Calculated properties

rhombohedral CSi5 in R32 by N12 -> average volume per atom 15 A^3/atom
SrCaY4O8 in F-43m, -1.6% biaxial strain in the (001) plane by PBEsol -> elastic strain energy 3.608 meV per atom, average in-plane stress (σxx + σyy)/2 (tensile > 0) -2.204 GPa
monoclinic Ag6AsPTe8 in Pm by PET-OMAD-S (machine-learned potential) -> min. optical phonon freq. at Γ (imag. as negative) 14.59 cm^-1
tetragonal BaMg2LaFe in P4/mmm, (001) in-plane biaxial strain of +2% by AM05 -> average DOS within approximately ±0.2 eV of the Fermi level 0.904 states/eV per atom